{"formula": "palladium silicide (Pd2Si)", "sg": "P-62m, hexagonal", "case": "point defect H_i, additional low-energy H_i geometry, neighbours Pd ×3 and Si ×1, nearest pristine-lattice Pd site at 1.66 Å", "xc": "r2SCAN", "ħω_min of the three H normal modes (frozen host) [meV]": 37, "intermediate ħω of the three localized H modes in a rigid host lattice [meV]": 109, "highest vibrational mode energy ħω of H (host atoms fixed) [meV]": 121}